DFT results

[r²SCAN] hexagonal HfTi2 (No. 191), (10-11) face: specific surface energy = 2.00 J/m^2
[r²SCAN] monoclinic CaAs2O6 (No. 15): incompressibility = 46 GPa
[r2SCAN+rVV10] Th3PaC4 (C2/m): incompressibility = 145 GPa
[r2SCAN+rVV10] tetragonal Be3Si3B2As8 (No. 81): ΔH_f = -0.18 eV atom⁻¹